a-InGaO (In:Ga = 2:1), O atom (bonded to 2 In and 2 Ga at 1.84 to 2.43 Å), no defects, quench #4
functional: DFT (r2SCAN)
remark: such values missed their lab check; a learned potential made the glass
¹⁷O NMR quadrupolar coupling parameter C_Q: 2.91 MHz
EFG tensor asymmetry: 0.09